Simulation summary

B diffusion along the Σ11 (113)[1-10] symmetric tilt grain boundary in fcc Cu was studied in GGA-PBEsol (remark: the same calculation in r2SCAN missed its lab check), where its migration activation energy E_m of the B interstitial along [1-10] equals 1.75 eV and its migration activation energy E_m of the B interstitial along [33-2] equals 1.75 eV.